With MACE-MPA-0 (machine-learned potential), we obtain for MnAl in P4/mmm (-2.25% uniaxial strain along [001]) a total energy per atom referenced to zero strain of 2.159 meV per atom and a uniaxial normal stress (compression negative) of -2.154 GPa.
Calculations on orthorhombic SbAl4PAs4 in Imm2 with HSE06 yield a mean density of states in a window of roughly ±0.2 eV centred on EF of 0.112 states/eV per atom.
With r2SCAN, we obtain for tetragonal WTa5Al2 in P-4m2 a mean density of states in a window of roughly ±0.2 eV centred on EF of 1.253 states/eV per atom.
With SOGGA11, we obtain for tetragonal YPd2Ge2 in P4/nmm an atomic volume of 19.0 Å^3/atom.